First-principles data

When the (110) surface of Ti3Fe2Pd intermetallic [P4/mmm] (film thickness 4.1 Å) is calculated with r²SCAN, the mean nearest-neighbour distance is 2.414 Å, the separation of the film's two opposite outermost atomic planes is 2.095 Å and the minimum distance between any two atoms is 2.326 Å. When GeO2 [Pna21] is calculated with r²SCAN, the lattice parameter a is 5.147 Å, the cell parameter along the b axis is 7.118 Å and the lattice parameter c is 5.052 Å. When V15Pt [Pm-3m] is calculated with r²SCAN, the density of states within about 0.4 eV of the Fermi energy is 1.313 states/eV per atom. We ran PBEsol on the (11-20) surface of Mg3Ga intermetallic [P-6m2] (film thickness 4.8 Å) and found that its surface energy σ is 0.77 J m⁻². We ran HISS on the (110) surface of magnesium vanadium oxide (Mg2V2O7) [C2/m] (film thickness 10.1 Å) and found that its computed direct gap Eg,dir is 5.394 eV. When the (110) surface of Ir2AuZn3 [P4/mmm] (8.7 Å film) is calculated with optPBE-vdW (remark: doubtful: it includes the strain energy of another functional's geometry), the surface energy σ is 1.37 J m⁻². We ran HISS on Pd substituting for Ag in Ni4AgIn intermetallic [F-43m] (sublattice concentration 1/4) (remark: not the ground state; doubtful) and found that its density of states within about 0.4 eV of the Fermi energy is 0.558 states/eV per atom. When the (100) surface of Ag2H2F5 [Immm] (film thickness 5.3 Å) is calculated with PBEsol, the work function is 6.86 eV. When a sheet of silver rhodium chloride (Ag2RhCl6) [R-3] (number of layers: 2) is calculated with rVV10, the work function is 6.90 eV. We ran revTPSS on Nb4Co4Si3Ge [P-43m] and found that its cell volume per atom is 14.6 Å³/atom. When the (0001) surface of TaSn2 [P6222] (12.3 Å film) is calculated with PBEsol, the density of states within about 0.2 eV of the Fermi energy is 0.907 states/eV per atom. When the (11-20) surface of CsLiTlBi intermetallic [R3m] (film thickness 4.9 Å) is calculated with HSE06, the surface energy σ is 0.25 J m⁻².